First-principles data

Formula, Symmetry, lab value, Functional, Remark, Formation energy [eV atom⁻¹]
KRb3Sr4Bi4, "I4mm, No. 107", -, rev-vdW-DF2, doubtful: it includes the strain energy of another functional's geometry, -0.71
RuRh2Zn, "Cmmm, No. 65", -, LDA, doubtful: it includes the strain energy of another functional's geometry, -0.06
SrCaPb2TeSe3, Pm, -, PET-OMat-S (machine-learned potential), -, -1.20
Hf2Se3Te, Cm, -, r²SCAN+D3(BJ), -, -1.40
Y2InSi, "Amm2, No. 38", -, LDA, doubtful: it includes the strain energy of another functional's geometry, -0.69
SrZn2P2, "P-3m1, No. 164", -, HSE06, doubtful: it includes the strain energy of another functional's geometry, -0.79
IrGe2, "Fm-3m, No. 225", -, LDA, -, -0.18
Al3Pt, "Pm-3m, No. 221", -, RPA@PBEsol, doubtful: it includes the strain energy of another functional's geometry, -0.46
dinickel silicide, "Fm-3m, No. 225", Ni2Si (Pnma): formation enthalpy = -33.5 kcal/mol (298 K), r²SCAN+rVV10, -, -0.37
Fr2K2OCl2, "I4/mmm, No. 139", -, rSCAN, -, -1.71
Rh4NiPtAl6, I4/mmm, -, r²SCAN-L, -, -0.96
PdNi2Ge4, "R-3m, No. 166", -, r²SCAN, -, -0.23
Mg3CuAl3Si2, "P-62m, No. 189", -, PBEsol, -, -0.15
Hf2CAl, "R3m, No. 160", -, r²SCAN, -, -0.76
AgCuCl6, "P312, No. 149", -, HSE06, -, -0.02
Hg4MnSe2Te3, "Imm2, No. 44", -, PBEsol, not the ground state, -0.12
HfAgNiAl, "P6_3mc, No. 186", -, AM05, -, -0.35
Ca2CdZn3Te6, "P3m1, No. 156", -, PET-OMat-S (machine-learned potential), -, -0.74
barium orthogermanate, "Ama2, No. 40", -, r²SCAN+D3(BJ)-ATM, -, -2.69
Zr2MoAu, "P4/mmm, No. 123", -, AM05, -, -0.35
AuGaS2, "I-42d, No. 122", -, r²SCAN+D4, -, -0.50
Y3Au3Ag3Al2Ga, "Imm2, No. 44", -, HSE06, -, -0.57
YPtAu2, P4/mmm, -, HSE06, -, -0.71
SrAg2PbGe, Imm2, -, r²SCAN+SOC, doubtful: it includes the strain energy of another functional's geometry, -0.27
AuCoP, "P4/nmm, No. 129", -, PBEsol, -, -0.20
ScZrRuCu, "F-43m, No. 216", -, PBEsol, -, -0.40
LuScSe2O6F2, Pm, -, r²SCAN, -, -2.50
Hg3ZnSe4, I-42m, -, HSE06, -, -0.44
NaBC, "P6_3/mmc, No. 194", -, PBEsol, -, -0.03
LaY3Se6, "Fdd2, No. 43", -, PBEsol, -, -1.89
Ca2RhAgGa, "Imm2, No. 44", -, HSE06, -, -0.54
gallium vanadate, "P2/c, No. 13", -, PBEsol, -, -2.15